DFT results

r²SCAN predicts that the point defect V_{La}⁰ (14-fold site) in La₉Co₂Sn₃ (space group P-3m1) (calculated in a cell of 28 atoms) has a mean outward displacement of first-shell atoms from the defect site of 0.019 Å and a max. displacement of host atoms of 0.492 Å.
rMS-RPBEl gives a (0001)-oriented surface of Ti₂Mo₅ (space group R-3m) (12.7 Å thick layer) a calculated bandgap energy of 0.00 eV.
HISS predicts that a (110)-oriented surface of Pb₃SnSe₄ (space group P4/mmm) (6.1 Å thick layer) has a calculated bandgap energy of 1.86 eV.
HSE06 predicts that Ag₄AlGa₃Se₈ (space group P1) has a calculated bandgap energy of 1.72 eV.
r²SCAN predicts that ordered Ta₀.₅Nb₁.₅O₅ (space group Pm) has a ρ of 4.278 g/cm³, a mean nearest-neighbour distance of 1.851 Å, a unit cell dimension a of 5.583 Å, a unit-cell parameter b of 3.550 Å, a lattice parameter c of 12.14 Å and a lattice parameter β (conventional cell) of 90.01 °.
GGA-PBEsol predicts that the point defect Cd_{Zn} (site 2 of 3) in Ba₂Au₃Zn₄Sn (space group C222) (1 of 12 replaced) has an average DOS within approximately ±0.4 eV of the Fermi level of 0.500 states/eV per atom.
LDA gives the point defect B_{C} in Hf₂Ti₂CN₃ (space group P4/mmm) (1 of 4 replaced) an average DOS within approximately ±0.4 eV of the Fermi level of 0.349 states/eV per atom.
HISS predicts that the point defect Si_{C} (site 1 of 2) in Nb₄AlC₃ MAX phase (x_Si = 16.7%) has an average DOS within approximately ±0.4 eV of the Fermi level of 0.384 states/eV per atom.
GGA-PBEsol predicts that the point defect V_{Ni}⁰ in PrNi₂ (space group Fd-3m) (24-atom supercell, Ni-rich conditions) has a formation energy of 1.69 eV.
r²SCAN gives a (110)-oriented surface of InAlAsSb (space group Pmn2₁) (7.5 Å thick layer) an electron affinity (EA) of 3.74 eV.
vdW-DF3-opt2 predicts that the point defect Sb_{Te} in ordered HgS₀.₅Te₀.₅ (space group P-4m2) (1 of 8 replaced) (remark: doubtful: it includes the strain energy of another functional's geometry) has a substitution energy E_sub of 0.82 eV.
HSE06 gives the point defect Te_{Br} (next to 2 Na and 4 Tl) in NaTl₃Br₄ (space group Cmmm) (x_Te = 12.5%) a calculated energy separation between the highest filled and lowest empty states of 0.000 eV.
HSEsol predicts that the (10-11) surface of MgCu2Se2 (space group R-3m) (10.0 Å film) (remark: doubtful: it includes the strain energy of another functional's geometry) has a surface energy γ of 0.52 J/m^2.
MS1 gives a (101)-oriented surface of Y₆In₃O₂ (space group I4/mmm) (13.7 Å thick layer) (remark: doubtful: it includes the strain energy of another functional's geometry) a surface energy γ of 0.99 J/m^2.
LDA predicts that Bi₄Se₄TeS (space group C2/m) (remark: doubtful: it includes the strain energy of another functional's geometry) has a heat of formation of -0.31 eV per atom.
SevenNet-0 (machine-learned potential) gives Ru substituting for Rh in TiVRhGa (space group F-43m) (1 in 8) a substitution energy E_sub of 0.38 eV.
r²SCAN+rVV10 gives the point defect Cr_{Mo} in ε-MoO₃ (1 of 8 replaced) a substitution energy E_sub of 2.11 eV.
CAM-B3LYP gives the point defect Sb_{Ge} in Li₂SnGeS₄ (space group Cm) (1 of 4 replaced) (remark: doubtful) a calculated maximum gap around the Fermi energy of 3.476 eV.
PET-OMAD-S (machine-learned potential) predicts that Ta₅Pd (space group P4/mmm) has an elastic tensor component C44 of 64.28 GPa, a νH of 0.390, a longitudinal acoustic velocity (polycrystalline average) of 3.926 km/s, a polycrystalline transverse sound velocity of 1.667 km/s and an elastic-constant Debye temperature TD of 217.4 K.
r²SCAN+SOC predicts that a neutral H interstitial in La2Cr2C3 (space group C2/m) (28-atom cell, from the pure elements) (remark: doubtful: it includes the strain energy of another functional's geometry) has a formation energy of -0.53 eV.
vdW-DF2 predicts that ZrTiSe4 (space group P2/m) has an average DOS within approximately ±0.4 eV of the Fermi level of 0.282 states/eV per atom.
PBEsol+DMFT predicts that Fe3Al (space group Fm-3m) has a largest paramagnetic-state d-shell local moment at long times of 2.295 μ_B and a maximum short-time (τ = 0) d-shell moment of 2.597 μ_B.
HSE06 predicts that a (001)-oriented surface of Ni₃P (space group Cmcm) (16.4 Å thick layer) has an E_vac − EF of 4.20 eV.
GGA-PBEsol gives a (010)-oriented surface of SrZn₂InGa (space group Imm2) (8.7 Å thick layer) an average DOS within approximately ±0.2 eV of the Fermi level of 0.465 states/eV per atom.